compound & symmetry & case & theory & result \\
\hline
Na2Li3Fe5O10 & P21/m & (100) surface & r2SCAN+U+rVV10 & surface energy γ 0.64 J/m^2 \\
Mg₂CdTeSe₂ & Imm2, No. 44 & - & r2SCAN & magnetization M 0.00 μB per atom \\